First-principles data

DFT (PBE) gives an O atom occupying a N lattice site (O_N) (next to 6 Ti) in Ti3InN4 (space group Pm-3m) (1 out of 16) (remark: doubtful: it includes the strain energy of another functional's geometry) a substitution energy of -2.26 eV.

DFT (PBEsol) predicts that a neutral Ni antisite on the Si site (Ni_Si) in CoNiSi4 (space group P4/mmm) (calculated in a cell of 24 atoms) has a density of states within about 0.4 eV of the Fermi energy of 0.362 states/eV per atom.